Computed values

Q: What does MS-B86bl give for a neutral Sc-on-Cu antisite in ScRhCu4 (F-43m) (24-atom cell)?
A: The electronic density of states near the Fermi level (within about 0.4 eV) is 0.561 states/eV per atom.

Task: estimate the r2SCAN+D3(BJ)-ATM result for PdTa2S6 (C2/m).
Answer: electronic density of states near the Fermi level (within about 0.4 eV) 0.096 states/eV per atom

Q: What does PBEsol give for an Al dopant on a Mg site in La4Mg3 (Cmmm) (sublattice concentration 1/12)?
A: The electronic density of states near the Fermi level (within about 0.4 eV) is 1.334 states/eV per atom.

Q: What does PBEsol give for TiCu2Sb (P4/mmm)?
A: The electronic density of states near the Fermi level (within about 0.4 eV) is 0.479 states/eV per atom.

Q: What does LDA give for a neutral missing Ba atom in Bi4Pd3CaBa2 (P-4m2) (30 atoms per supercell)?
A: The electronic density of states near the Fermi level (within about 0.4 eV) is 0.521 states/eV per atom.

Q: What does r2SCAN give for an Au dopant on a Cu site in CuRhHf4 (P4/mmm) (sublattice concentration 1/4)?
A: The electronic density of states near the Fermi level (within about 0.4 eV) is 0.624 states/eV per atom.

Q: What does PBEsol give for Ni2RuCoSi2 (Pmn21)?
A: The electronic density of states near the Fermi level (within about 0.4 eV) is 0.796 states/eV per atom, the spin polarization around the Fermi energy is -12.50 %, the G_Hill is 81.39 GPa, the Hill-averaged Young's modulus is 218.1 GPa, the highest phonon frequency at q = 0 for the cell used in the calculation is 420.8 cm-1 and the largest on-site spin moment is 0.487 μB.

Q: What does r2SCAN give for TiCo4Pt (F-43m) (remark: doubtful)?
A: The electronic density of states near the Fermi level (within about 0.4 eV) is 1.049 states/eV per atom, the spin polarization around the Fermi energy is -56.66 % and the largest on-site spin moment is 1.882 μB.

Task: estimate the HSE06 result for Al2NiRhLa (Cmme).
Answer: electronic density of states near the Fermi level (within about 0.4 eV) 0.468 states/eV per atom

Q: What does r2SCAN+D3(BJ)-ATM give for Ta2Hf5C7 (P-1)?
A: The electronic density of states near the Fermi level (within about 0.4 eV) is 0.189 states/eV per atom.

Task: estimate the HISS result for a neutral missing Sc atom in Ga8RhSc2 (P4/mmm) (33 atoms per supercell).
Answer: electronic density of states near the Fermi level (within about 0.4 eV) 0.279 states/eV per atom

Task: estimate the r2SCAN result for Cd substituting for Ga (site 2 of 3) in Ba2Au3Ga4Ge (C222) (1 in 12).
Answer: electronic density of states near the Fermi level (within about 0.4 eV) 0.467 states/eV per atom

Task: estimate the LDA result for Se substituting for B (9-fold site) in Ta3B4 (Immm) (1 in 20).
Answer: electronic density of states near the Fermi level (within about 0.4 eV) 0.313 states/eV per atom

Q: What does PBEsol give for InCuAu2 (I-4m2)?
A: The electronic density of states near the Fermi level (within about 0.4 eV) is 0.290 states/eV per atom.

Task: estimate the MS2 result for neutral Nb on the Ru site in RuMoNb2 (P4/mmm) (32 atoms per supercell).
Answer: electronic density of states near the Fermi level (within about 0.4 eV) 0.513 states/eV per atom

Task: estimate the HSE06 result for a neutral K vacancy in K2BaTa3O9 (P-3m1) (30-atom cell).
Answer: electronic density of states near the Fermi level (within about 0.4 eV) 0.118 states/eV per atom

Q: What does SCAN+rVV10 give for a Sn dopant on a Pd site in 1T-PdSe2 (P-3m1) (sublattice concentration 1/9)?
A: The electronic density of states near the Fermi level (within about 0.4 eV) is 0.345 states/eV per atom.

Task: estimate the r2SCAN result for IrCo5Ni4 (P3m1).
Answer: electronic density of states near the Fermi level (within about 0.4 eV) 0.909 states/eV per atom, spin polarization around the Fermi energy -62.68 % and largest on-site spin moment 2.070 μB

Task: estimate the r2SCAN result for ZrNbMn2 (Fm-3m).
Answer: electronic density of states near the Fermi level (within about 0.4 eV) 0.726 states/eV per atom, spin polarization around the Fermi energy -51.36 % and largest on-site spin moment 0.659 μB

Q: What does r2SCAN give for Nb2ZrN (P4/nmm)?
A: The electronic density of states near the Fermi level (within about 0.4 eV) is 0.730 states/eV per atom.

Q: What does r2SCAN+D3(BJ) give for neutral Mo on the Ta site (site 3 of 4) in MoTa5N6 (P-6) (36 atoms per supercell)?
A: The electronic density of states near the Fermi level (within about 0.4 eV) is 0.315 states/eV per atom.

Task: estimate the LDA result for an In dopant on an Al site (next to 6 Al, 2 Cu, 4 Ni and 2 Pt) in Al6Cu3Ni2Pt (I4mm) (4.17% In substitution).
Answer: electronic density of states near the Fermi level (within about 0.4 eV) 0.280 states/eV per atom

Task: estimate the LDA result for a neutral Ru vacancy in Ta2CrRu (Fm-3m) (32-atom cell).
Answer: electronic density of states near the Fermi level (within about 0.4 eV) 0.491 states/eV per atom

Q: What does HSE06 give for ordered Sn0.4Si0.1Ge0.5 (Cm)?
A: The electronic density of states near the Fermi level (within about 0.4 eV) is 0.031 states/eV per atom.

Q: What does HSEsol give for a S dopant on a N site (site 2 of 2) in Sc3MgN (P1) (sublattice concentration 1/6)?
A: The electronic density of states near the Fermi level (within about 0.4 eV) is 0.574 states/eV per atom.

Task: estimate the PBEsol result for a neutral Ni-on-Y antisite in YNiO3 (R-3c) (40-atom cell).
Answer: electronic density of states near the Fermi level (within about 0.4 eV) 0.424 states/eV per atom and largest on-site spin moment 1.395 μB

Task: estimate the PBEsol result for Pb2Ti6O (P-3m1).
Answer: electronic density of states near the Fermi level (within about 0.4 eV) 1.050 states/eV per atom

Q: What does LDA give for ZrHfSe2Te2 (C2/m)?
A: The electronic density of states near the Fermi level (within about 0.4 eV) is 0.274 states/eV per atom.

Q: What does vdW-DF2 give for Pd substituting for Cu in ScAuCuGa (F-43m) (1 in 8)?
A: The electronic density of states near the Fermi level (within about 0.4 eV) is 0.460 states/eV per atom.

Q: What does HSEsol give for NiNb3 (Pm-3n)?
A: The electronic density of states near the Fermi level (within about 0.4 eV) is 0.818 states/eV per atom.

Task: estimate the HSE06 result for a neutral Ag vacancy in Ba6AgN (R-3) (32-atom cell).
Answer: electronic density of states near the Fermi level (within about 0.4 eV) 0.945 states/eV per atom

Q: What does r2SCAN+SOC give for a Na dopant on a Zr site in PdPtZr6 (Pm-3) (sublattice concentration 1/24)?
A: The electronic density of states near the Fermi level (within about 0.4 eV) is 1.063 states/eV per atom.